With GGA-PBEsol, we obtain for Y2GeS (space group I-42d) a formation energy per atom of -0.97 eV per atom.

With TPSSh, we obtain for Ca4N2ClI (space group P-6m2) (at 8 GPa) a calculated band gap E_g of 2.89 eV.

Calculations on BaInAlGe2 (space group P3m1) with PET-OMat-S (machine-learned potential) yield a lowest zone-center optical phonon frequency (negative if imaginary) of 47.84 cm^-1.

Calculations on Zr2MoMg (space group P4/mmm) with SevenNet-l3i5 (machine-learned potential) (remark: doubtful: it relaxed to a cell whose proportions differ from the given one's by over 8%) yield a lowest zone-center optical phonon frequency (negative if imaginary) of 103.2 cm^-1.